First-principles data

At the MS0 level, a selenium dopant on a bismuth site (Se_Bi) in tetragonal Ag1 Bi1 Mg1 (P4/nmm) (1-in-8 replacement) (remark: doubtful: it includes the strain energy of another functional's geometry) shows a substitution energy E_sub of -0.4 eV.
According to SevenNet-0 (machine-learned potential), Mn substituting for Zr (site 1 of 2) in Zr3NbC4 (Cmmm) (1 in 12) has a substitution energy E_sub of 3.6 eV.
At the r2SCAN level, Ca substituting for Mg (site 2 of 2) in Mg3Zn4O7 (Imm2) (1 in 6) (remark: doubtful) shows a substitution energy E_sub of 0.0 eV.
According to r2SCAN+D4, an antimony dopant on a tellurium site (Sb_Te) in monoclinic Hg3 Se2 Te1 (Cc) (1-in-6 replacement) (remark: doubtful: it includes the strain energy of another functional's geometry) has a substitution energy E_sub of 1.1 eV.
According to LDA, an aluminum dopant on a mercury site (Al_Hg) in monoclinic Cd1 Hg1 Mg1 Te3 (Cm) (1-in-6 replacement) (remark: doubtful: it includes the strain energy of another functional's geometry) has a substitution energy E_sub of 0.0 eV.
According to r2SCAN, a chlorine dopant on a sulfur site (Cl_S) (site 3 of 3) in trigonal Hf1 S3 Te1 Zr1 (P-3m1) (1-in-18 replacement) (remark: doubtful: it includes the strain energy of another functional's geometry) has a substitution energy E_sub of 0.0 eV.
At the PBEsol level, a sulfur dopant on a tellurium site (S_Te) in tetragonal Ag1 Al2 Cu1 Te4 (I-4) (1-in-16 replacement) shows a substitution energy E_sub of -0.7 eV.
At the MS0 level, a tin dopant on a lead site (Sn_Pb) (6-fold site) in monoclinic lead monosulfide (PbS) (P21/m) (1-in-16 replacement) (remark: doubtful: it includes the strain energy of another functional's geometry) shows a substitution energy E_sub of 0.2 eV.
At the MACE-MPA-0+D3(BJ) (machine-learned potential) level, an iodine dopant on a selenium site (I_Se) (next to 1 In) in rhombohedral In1 Se3 Y1 (R3m) (1-in-21 replacement) shows a substitution energy E_sub of -0.4 eV.
According to PBEsol, Se substituting for As (site 2 of 2) in In7As2Sb5 (P1) (1 in 4) (remark: doubtful) has a substitution energy E_sub of -0.3 eV.
According to r2SCAN+SOC, a silver dopant on a mercury site (Ag_Hg) (site 3 of 5) in trigonal Hg5 Te6 Zn1 (P3m1) (1-in-15 replacement) has a substitution energy E_sub of 0.4 eV.
According to PBEsol, an indium dopant on a tin site (In_Sn) in monoclinic Ge4 Sn1 (C2/m) (1-in-6 replacement) has a substitution energy E_sub of 0.0 eV.
According to HSE06, a gold dopant on a silicon site (Au_Si) in tetragonal silicon(IV) oxide (SiO2) (I-42d) (1-in-16 replacement) (remark: doubtful: it includes the strain energy of another functional's geometry) has a substitution energy E_sub of 13.3 eV.
At the PBEsol level, a copper dopant on a zinc site (Cu_Zn) in monoclinic Al1 Pd3 Zn2 Zr3 (Cm) (1-in-12 replacement) shows a substitution energy E_sub of 0.5 eV.
According to LDA, Co substituting for V (12-fold site) in V3B2 (P4/mbm) (1 in 18) (remark: doubtful: it includes the strain energy of another functional's geometry) has a substitution energy E_sub of 0.5 eV.
At the rVV10 level, an arsenic dopant on a selenium site (As_Se) (site 2 of 3) in trigonal Mo1 Se3 Te1 Zr1 (P3m1) (1-in-12 replacement) shows a substitution energy E_sub of 1.2 eV.
At the PBEsol level, an iron dopant on a platinum site (Fe_Pt) in tetragonal Ca1 In5 Pt1 (P4/mmm) (1-in-4 replacement) shows a substitution energy E_sub of 1.9 eV.
At the PET-MAD-S 1.6 (machine-learned potential) level, a bismuth dopant on a tin site (Bi_Sn) (site 3 of 3) in monoclinic Au1 Cu7 Sn8 (P2/m) (1-in-16 replacement) shows a substitution energy E_sub of 0.3 eV.
At the PBEsol level, Sn substituting for Bi in Ca2BiSbO6 (R3) (1 in 4) shows a substitution energy E_sub of 0.1 eV.
According to BEEF-vdW, a magnesium dopant on a lithium site (Mg_Li) in cubic Cd1 F6 Li1 Rb2 (Fm-3m) (1-in-4 replacement) (remark: doubtful: it includes the strain energy of another functional's geometry) has a substitution energy E_sub of -5.2 eV.
At the PET-OMat-S (machine-learned potential) level, a silicon dopant on a gallium site (Si_Ga) (site 1 of 3) in monoclinic Al1 Ga3 N3 P1 (Pm) (1-in-12 replacement) shows a substitution energy E_sub of -0.4 eV.
At the MACE-MPA-0 (machine-learned potential) level, a germanium dopant on a manganese site (Ge_Mn) (site 1 of 2) in rhombohedral Cr1 Mn4 Se8 (R-3m) (1-in-8 replacement) shows a substitution energy E_sub of 0.7 eV.
At the optB88-vdW level, a cadmium dopant on an aluminum site (Cd_Al) in tetragonal Al1 In4 Sb5 (I-4) (1-in-4 replacement) (remark: doubtful: it includes the strain energy of another functional's geometry) shows a substitution energy E_sub of 0.7 eV.
According to LDA, a sulfur dopant on an oxygen site (S_O) (site 3 of 4) in triclinic Cu1 O7 Rb4 Si2 (P-1) (1-in-14 replacement) (remark: doubtful: it includes the strain energy of another functional's geometry) has a substitution energy E_sub of 3.4 eV.